Calculated properties

According to ωB97M-V on a saddle from the learned potential OrbMol-v2, the gas-phase silylation reaction CrO$_{2}$Cl$_{2}$ + SiHCl$_{3}$ → CrO$_{2}$(SiCl$_{3}$)Cl + HCl (remark: not checked against measurements; DFT didn't confirm this saddle) has a transition-state electronic energy relative to the separated reactants (singlet path) of 155.9 kJ/mol.